Computed values

Zn3S2Te (I-4m2) / Stillinger-Weber (force field) / K0: 90 GPa
barium tantalum tin oxide (Ba2TaSnO6) (P4/mmm), at 12 GPa / rSCAN / D(E) averaged from about 0.2 eV below to about 0.2 eV above EF: 0.288 states/eV per atom
Zr-Mo compound ZrMo (P4/nmm) / PET-OMAD-S (machine-learned potential) / volume per atom: 18 Å³ per atom
LaGe (Pnma) / LDA (remark: doubtful: it includes the strain energy of another functional's geometry) / formation energy: -0.8 eV/atom